Computed values

Q: What does DFT-PBE give for PdNiSi in F-43m, #216?
A: The density is 7.314 g/cm³, the mean distance to the nearest neighbour is 2.424 Å, the lattice constant a is 5.598 Å and the mean distance from the Pd site to its 4 nearest neighbours is 2.424 Å.

Task: estimate the DFT-PBE result for LaTiAl2O6 in P4/mmm.
Answer: density 5.423 g/cm³, mean distance to the nearest neighbour 1.991 Å, lattice constant a 3.739 Å, lattice constant c 7.374 Å and mean distance from the Ti site to its 12 nearest neighbours 2.587 Å

Q: What does DFT-r2SCAN give for Ca3Ag3AsP2 in P-62m (P-62m order with 44% unlike pairs)?
A: The density is 5.251 g/cm³, the mean distance to the nearest neighbour is 2.784 Å, the lattice constant a is 7.097 Å and the lattice constant c is 8.419 Å.

Experimentally, MoC (phase not stated) has a density of 8.5 g/cm³ (pycnometry).
Q: What does DFT (LDA) give for molybdenum monocarbide in P63mc, #186?
A: The density is 7.799 g/cm³, the mean distance to the nearest neighbour is 2.029 Å, the lattice constant a is 3.509 Å, the lattice constant c is 8.623 Å and the shortest distance from Mo to another atom is 2.026 Å.

Task: estimate the DFT-PBE result for Ru2GeSi in P21, #4.
Answer: density 9.005 g/cm³, mean distance to the nearest neighbour 2.427 Å, lattice constant a 4.807 Å, lattice constant b 4.816 Å, lattice constant c 4.826 Å and β of the conventional cell 91.05 °

Q: What does DFT-PBE give for Ge5STe4 in I4/mmm, #139?
A: The density is 5.808 g/cm³, the mean distance to the nearest neighbour is 2.846 Å, the lattice constant a is 4.189 Å, the lattice constant c is 29.52 Å and the mean distance from the Ge site to its 6 nearest neighbours is 2.962 Å.

Task: estimate the DFT-PBEsol result for C2Ge3Si3 in Cm, #8.
Answer: density 4.320 g/cm³, mean distance to the nearest neighbour 1.979 Å, lattice constant a 11.53 Å, lattice constant b 3.452 Å, lattice constant c 6.381 Å and β of the conventional cell 99.06 °

Q: What does DFT-PBEsol give for Sb2GaAlN4 in P3m1, #156?
A: The density is 5.750 g/cm³, the mean distance to the nearest neighbour is 2.021 Å, the lattice constant a is 3.206 Å, the lattice constant c is 25.70 Å and the mean distance from the Sb site to its 4 nearest neighbours is 2.329 Å.

Task: estimate the DFT-PBEsol result for LaBiRu2O6 in R32.
Answer: density 8.944 g/cm³, mean distance to the nearest neighbour 2.090 Å, lattice constant a 5.730 Å, lattice constant c 12.65 Å and mean distance from the Ru site to its 6 nearest neighbours 2.031 Å

Q: What does DFT-PBEsol give for infinite-layer CaCoO2 in P4/mmm, #123?
A: The density is 4.879 g/cm³, the mean distance to the nearest neighbour is 2.020 Å, the lattice constant a is 3.750 Å, the lattice constant c is 3.170 Å and the mean distance from the Co site to its 4 nearest neighbours is 1.875 Å.

Q: What does DFT (LDA) give for Al3BP4 in R3m, #160?
A: The density is 2.491 g/cm³, the mean distance to the nearest neighbour is 2.204 Å, the lattice constant a is 3.681 Å, the lattice constant c is 36.74 Å and the mean distance from the P site to its first shell of neighbours is 2.263 Å.

Q: What does DFT-PBEsol give for tungsten(VI) sulfide in P4/nmm, #129?
A: The density is 3.990 g/cm³, the mean distance to the nearest neighbour is 2.211 Å, the lattice constant a is 6.310 Å, the lattice constant c is 5.854 Å and the mean distance from the S site to its first shell of neighbours is 2.267 Å.